Calculated properties

With transition-state theory on rev-vdW-DF2 with r2SCAN+rVV10's prefactor, we obtain for an isolated Mn atom on TiN(111) precovered with 1 ML of NH at the next-layer N positions (remark: the same calculation in r2SCAN+rVV10 missed its lab check on barriers; functionals disagree on its spin; an idealized termination) a rate per path of hopping in the easiest direction (25 °C) of 0.30 s⁻¹, a rate per path of hopping in the easiest direction (100 °C) of 130 s⁻¹, a rate per path of hopping in the easiest direction (250 °C) of 140000 s⁻¹ and a rate per path of hopping in the easiest direction (400 °C) of 6.5e+06 s⁻¹.

Calculations on Se migration by the vacancy mechanism in zinc-blende GaAs (F-43m) (path: the lowest for long-range travel, on As's site, paired with a vacancy of As, charge -2) with HSE06 yield a migration barrier of 3.11 eV.

With r2SCAN+rVV10, we obtain for TaCl5/GaN(0001) with NH2 and NH3 on the top-layer Ga atoms in a 3:1 ratio (undissociated, 0.95 molecules/nm²) (remark: the slab has an unscreened polarization field) a shortest bond from adsorbate Ta to surface N of 2.59 Å, a shortest hydrogen bond (N-H···Cl, from the surface's H to the acceptor) of 2.47 Å and a largest change in Ta-Cl bond length on adsorption of 0.058 Å.

With rev-vdW-DF2, we obtain for the band of the umbrella of GeH3 bonded to Ge (one mode per cell) at the reacting site after the step GeH4(g) → GeH3* + H* (at the two atoms of one dimer (bare Ge and bare Ge)) on Si(001)-2×1 with adsorbed H on all spectator sites (supercell cross-section 2.4 nm²) (remark: not checked against measurements; the product may have lower forms) an infrared intensity (per cell, field normal to the surface) of 100 km/mol.

With r2SCAN+rVV10, we obtain for a free-standing HfO2 slab (parent phase: polar orthorhombic Pca21, orientation: (101), cation layers: 8) (Ps along c, 1 × (Cl⁻ on the + face, H⁺ on the − face) adsorbed per cell of area 36 Å²) (remark: not checked against measurements; the bare film is only metastable) an energy change from the bare film (per pair of charges put on the faces, taking up HCl, negative if favorable) of -4.107 eV.

Calculations on an O atom (neighbours Zn at 1.91 Å (which has 4 O), In at 2.07 Å (4 O), In at 2.20 Å (5 O); 2.87 Å from the defect) at an O vacancy (charge 0; the missing O was bonded to 3 In; nearest metals In at 1.8 Å, In at 1.9 Å, In at 2.3 Å, Ga at 3.2 Å and Zn at 3.6 Å) in underdense amorphous InGaZnO4 of density 4.75 g/cm³ (broadening width 1 eV, energies corrected to reproduce the experimental peak in ZnO) with LAK with a full core hole on r2SCAN geometries (remark: not checked against measurements; a learned potential made the glass) yield a peak cross-section of the O K-edge absorption (1st of 3 peaks) of 0.75 Mb, a peak cross-section of the O K-edge absorption (2nd of 3 peaks) of 0.59 Mb and a peak cross-section of the O K-edge absorption (3rd of 3 peaks) of 0.44 Mb.

Calculations on the reaction MoCp(CO)2(NO)* → MoCp(CO)(NO)* + CO* on Mo(110) precovered with 9.1 NH per nm² (1.75 nm² cell) with RPBE//rev-vdW-DF2 (remark: the layer has a lower arrangement that the search missed; the barrier may be too high, as the path starts above the reactants' lowest state) yield an activation barrier from the adsorbed reactant of 1.23 eV, an energy of the transition state relative to the gas-phase reactant of -0.94 eV and an energy of the transition state less that on the clean surface, both relative to the gas of 1.98 eV.

Calculations on a sulfur-for-carbon substitution complexed with a silicon monovacancy in 4H-SiC (P6_3mc) (4H polytype, charge -1, C1 but nearly Cs symmetry, atom: the defect's S, with 3 Si as neighbours) with r²SCAN yield an on-site force constant (stiffest axis, with all other atoms held) of 19.1 eV/Å², an on-site force constant (middle axis, with all other atoms held) of 18.4 eV/Å² and an on-site force constant (softest axis, with all other atoms held) of 11.2 eV/Å².

Calculations on the L10 TiAl(101) / 7.2 F atoms per nm² / L10 TiAl(101) junction (stack given from the bottom upwards, close-packed rows parallel, two leads in alignment) with GGA-PBEsol (remark: the same calculation in r2SCAN missed its lab check; an idealized interface; the parted faces rebuild) yield a work of separation (at the weakest cut) of 1.57 J/m².

Calculations on an S atom (in SH; bonded to H, and to 3 W of the surface) of the adsorbed product of the step H2S → SH* + H* (H2S dissociates at a bond to H) on W(110), with half a layer of O in threefold hollows (2×1) (coverage 0.88 per nm²) with RPBE ΔSCF on r2SCAN+rVV10 geometries (remark: not checked against measurements; the product may have lower forms) yield a core-level S 2p3/2 binding-energy shift (relative to S bonded to 2 H in gaseous H2S, after adding the adsorbate-free surface's work function) of -2.92 eV.

Calculations on iPr-dad adsorbed on Ni/Si-terminated NiSi(010) (axes b < a < c) (iPr-dad: 1,4-diisopropyl-1,4-diazabutadiene) with rev-vdW-DF2 (remark: this method missed its lab check) yield an adsorption energy (negative if bound) of -3.28 eV and a formation energy (against CH4(g), NH3(g) and H2(g)) of 5.02 eV.

With r2SCAN on HSE06 geometries, we obtain for F on O's site next to a vacancy of Mg in MgO (Fm-3m) (charge 0, spin 1/2, about C4v symmetry, nucleus: O with 5 Mg at 2.14 to 2.23 Å, with the most spin) (remark: HSE06, which gave the structure, may spread the hole too far) a quadrupole coupling eQVzz/h of ¹⁷O of -11.1 MHz and a net spin on the atom (in its Voronoi cell) of 0.608 electrons.

Calculations on α-Ga2O3 (R-3c) with 1.56 at.% of the Ga sublattice occupied by Sn (6.5×10^20 cm^-3) (neutral dopants arranged periodically, fixed undoped r2SCAN cell, without spin-orbit interaction) with r²SCAN (remark: the same calculation in HSE06 missed its lab check) yield a computed change in the band gap (undoped host with as many electrons in jellium) of -0.009 eV, an optical effective mass (undoped host with as many electrons in jellium) of 0.373 m_e and a unscreened plasma energy (undoped host with as many electrons in jellium) of 1.55 eV.

With HSE06 on r2SCAN geometries, we obtain for a Zn atom (neighbours O at 2.02, 2.06, 2.08 and 2.31 Å; H at 1.65 Å; nearest metal Zn at 3.02 Å; 1.65 Å from the defect) at interstitial H (charge -1; as H on metal; nearest metals Zn at 1.7 Å, Zn at 1.8 Å, In at 2.9 Å, Zn at 3.0 Å and Zn at 3.2 Å) in amorphous In-Zn mixed oxide with a molar In-to-Zn ratio of 1:2 (remark: such values missed their lab check; a learned potential made the glass; usually not the lowest form at this charge) a quadrupole coupling C_Q of ⁶⁷Zn of -11.1 MHz and a field-gradient asymmetry η of 0.75.

With rev-vdW-DF2//r2SCAN+rVV10, we obtain for the reaction Al* + 3 F* + 3 Hacnac(g) → Al vacancy + Al(acnac)3(g) + 3 HF(g) (acnac = 4-iminopent-2-en-2-olate) at a top Al atom (originally bonded to 5 F) on α-AlF3(01-12) at its fivefold site (1.92 nm² cell) (remark: r2SCAN+rVV10 missed its lab check on which materials etch) an overall reaction energy per atom removed of 4.56 eV.

Calculations on an In atom (bonded to 5 O; to 4 O without the defect; 3.93 Å from the defect) at interstitial H (charge -1; as H on metal; nearest metals In at 1.8 Å, In at 2.0 Å, Ga at 3.1 Å, Ga at 3.5 Å and Ga at 3.7 Å) in amorphous In-Ga oxide (In:Ga = 1:1) with HSE06 on r2SCAN geometries (remark: such values missed their lab check, which had only other elements; a learned potential made the glass; usually not the lowest form at this charge) yield a quadrupole coupling C_Q of ¹¹⁵In of -242 MHz.

With harmonic transition-state theory on RPBE//rev-vdW-DF2, we obtain for CH3OH(ads) → CH3O(ads) + H(ads) on Ir(111) at a CO precoverage of 3.9 nm⁻² (cell cross-section 1.03 nm^2) (remark: the reactant is unbound in this method, so this means little) a log10 of the forward rate constant in s⁻¹ (200 °C) of 4.9, a log10 of the forward rate constant in s⁻¹ (300 °C) of 6.2 and a log10 of the forward rate constant in s⁻¹ (400 °C) of 7.1.

With DD-RSH-CAM + a hydrogenic model with r2SCAN's band mass, we obtain for a scandium-for-zinc substitution in MgZnO2 (Pmc2_1) (atomically ordered alloy) (remark: less sure for a partly filled d or f shell; the host's gap may be too wide; this method missed its lab check) a transition level above valence band (+1/0) of 5.65 eV and a transition level below conduction band (+1/0) of 0.08 eV.

Calculations on NaCl-type Zn0.67Mg0.33O with Sc on 4.17% of cation sites, compensated by 2.08% cation-site vacancies (zero stress, one Zn29Mg16Sc2O48 special quasirandom structure (SQS)) with LDA (remark: not checked against measurements) yield a lattice constant a of 4.203 Å.

Calculations on polar orthorhombic (Pca21) ZrO2 with Al on 12.5% of the cation sites and compensating vacancies on 3.12% of the O sites, with the dopants filling adjacent cation planes in turn, normal to the polar phase's c axis (stress-free, Zr28Al4O62 cell) with HSE06 on r2SCAN+rVV10 geometries (remark: not checked against measurements; the polar phase is strongly distorted) yield a computed band gap (counting any defect levels) of 5.30 eV.

With HSE06 on r2SCAN geometries, we obtain for an O atom (bonded to 3 In and 1 Zn; 2.88 Å from the defect) at interstitial H (charge +1; as a hydroxyl; nearest metals In at 2.5 Å, In at 2.5 Å, In at 2.6 Å, In at 3.1 Å and Ga at 3.3 Å) in amorphous mixed oxide of indium, gallium and zinc in the atomic proportions 3:2:1 (remark: such values missed their lab check; a learned potential made the glass) a quadrupole coupling C_Q of ¹⁷O of -1.45 MHz.

With transition-state theory on r2SCAN+rVV10 with RPBE's prefactor, we obtain for a single cobalt adatom on cobalt (0001) with platinum on a quarter of the top-layer lattice sites (remark: not checked against measurements; the added element's arrangement is assumed) a rate per path of hopping in the easiest direction (25 °C) of 860000 s⁻¹, a rate per path of hopping in the easiest direction (100 °C) of 1.7e+07 s⁻¹, a rate per path of hopping in the easiest direction (250 °C) of 5e+08 s⁻¹ and a rate per path of hopping in the easiest direction (400 °C) of 3.3e+09 s⁻¹.

Calculations on a hydrogen adatom on rhodium (110) with transition-state theory on PBEsol (remark: the same calculation in r2SCAN+rVV10 missed its lab check on barriers; only a scale, as the barrier is under 3 kT) yield a rate per path of hopping in the easiest direction (250 °C) of 1.2e+12 s⁻¹ and a rate per path of hopping in the easiest direction (400 °C) of 2.1e+12 s⁻¹.

With r²SCAN, we obtain for a Zn atom (neighbours O at 1.94, 2.04, 2.11 and 2.43 Å; H at 1.75 Å; nearest metal In at 3.07 Å; 1.75 Å from the defect) at an O vacancy with one H 3.4 Å away (charge -1; as H on metal; the missing O was bonded to 3 In and 1 Zn; the metals nearest to the vacant site are In at 1.7 Å, In at 2.0 Å, In at 2.4 Å, In at 2.5 Å and Zn at 3.7 Å) in amorphous In-Zn oxide (In:Zn = 5:1) (remark: such values missed their lab check; a learned potential made the glass; the structure isn't a minimum in HSE06; it may ionize in a larger cell; metals trap two of the electrons, and in HSE06 such forms are almost never as stable as charge +1) a quadrupole coupling C_Q of ⁶⁷Zn of -22.3 MHz and a field-gradient asymmetry η of 0.81.

Calculations on an In atom (bonded to 6 O; 3.71 Å from the defect) at interstitial H (charge -1; as H on metal; nearest metals In at 1.8 Å, In at 2.1 Å, In at 2.4 Å, Zn at 3.0 Å and Zn at 3.1 Å) in amorphous In-Zn oxide (In:Zn = 2:1) with HSE06 on r2SCAN geometries (remark: such values missed their lab check, which had only other elements; a learned potential made the glass; usually not the lowest form at this charge) yield a quadrupole coupling C_Q of ¹¹⁵In of 290 MHz.

Calculations on thermal ALD of Ni on Ni(111) from Ni(dmap)2, then AlH3(N(CH3)3) (doses: 10 Pa for 2 s then 100 Pa for 10 s, with 5 s purges, dmap: 1-dimethylamino-2-propoxide) with a mean-field microkinetic model on RPBE//rev-vdW-DF2 (worse than guessing on published processes) (remark: this model missed its lab check; the model has no sink for the precursor's carbon, so any that stays limits growth; the cycles deposit an excess of the co-reactant's metal, with solid NiAl favoured; the co-reactant alone keeps depositing its own metal) yield a net Ni growth per cycle (100 °C) of 0.00 atoms/nm², a net Ni growth per cycle (200 °C) of 0.00 atoms/nm², a net Ni growth per cycle (300 °C) of 0.00 atoms/nm² and a net Ni growth per cycle (400 °C) of 0.00 atoms/nm².

Calculations on the etch step *PH + HCl(g) → Cl (on 1 In) + *PH-H (HCl splitting its H-Cl bond; once the site has reacted with 1 HCl) on (110) face of InP with no preadsorbed species (supercell cross-section 1.47 nm²) with r2SCAN+rVV10 (remark: charges from the smooth valence density) yield a Bader charge of the reacting In atom at the transition state of 1.01 e, a Bader charge of the reacting P atom at the transition state of -0.15 e, a Bader charge of the reacting Cl atom at the transition state of -0.49 e and a Bader charge of the reacting H atom at the transition state of 0.19 e.

With r2SCAN+rVV10 on r2SCAN geometries, we obtain for an extra Rh atom in amorphous SiO2 of ordinary density, built by bond switching (mean over cells' lowest sites) (remark: not checked against measurements; the glass is a bond-switching model) a transition level above valence band (+2/+1) of 0.80 eV, a transition level above valence band (+1/0) of 3.37 eV and a transition level above valence band (0/-1) of 4.66 eV.

Calculations on a Ga atom (bonded to 5 O; to 4 O without the defect; 3.79 Å from the defect) at interstitial H (charge +1; as a hydroxyl; nearest metals Zn at 2.4 Å, Zn at 2.5 Å, In at 2.5 Å, Ga at 2.7 Å and In at 2.7 Å) in amorphous mixed oxide of indium, gallium and zinc in the atomic proportions 2:1:3 with r²SCAN (remark: not checked against measurements; a learned potential made the glass; includes a lasting rearrangement of the glass; without the cell's charged background, about 0.2 eV higher per unit of positive charge; with the core hole its sign may differ) yield an initial-state Ga 1s binding-energy shift (relative to its element's mean in the defect-free film) of 0.10 eV and an initial-state Ga 1s binding-energy shift (relative to the same atom without the defect) of 0.07 eV.

Calculations on a carbon-for-silicon substitution complexed with a zirconium-for-silicon substitution in alpha-quartz SiO2 (charge +1, spin 1/2, about C1 symmetry, nucleus: Zr with 4 O at 1.90 to 2.07 Å, part of the defect, 2.98 Å from the atom with the most spin) with DD-PBE0 on HSE06 geometries yield a quadrupole coupling eQVzz/h of ⁹¹Zr of 31.7 MHz and a net spin on the atom (in its Voronoi cell) of -0.001 electrons.

With GGA-PBEsol, we obtain for an adsorbed iron cluster of 6 atoms on single-layer MoTe2 (putative global minimum, unreacted with the surface) (remark: the same calculation in r2SCAN+rVV10 missed its lab check; a larger cell may hold a lower, longer shape) an energy per atom relative to the bulk metal of 2.04 eV and a binding energy per atom against free atoms (positive if bound) of 3.62 eV.

With HSE06, we obtain for Ge on Zr's site next to Ge on Zr's site in monoclinic ZrO2 (P21/c) (charge -1, spin 1/2, about C1 symmetry, nucleus: O with 1 Ge at 1.84 Å and 2 Zr at 2.07 to 2.15 Å, 1.84 Å from the atom with the most spin) (remark: this charge is never the stable one) an isotropic ¹⁷O hyperfine coupling a of -50.6 MHz, an axial ¹⁷O hyperfine coupling b (A∥ = a + 2b) of -13.8 MHz, a quadrupole coupling eQVzz/h of ¹⁷O of -3.81 MHz, a field-gradient asymmetry η of 0.36, a net spin on the atom (in its Voronoi cell) of 0.080 electrons and a net s spin on the atom (in its PAW sphere) of 0.006 electrons.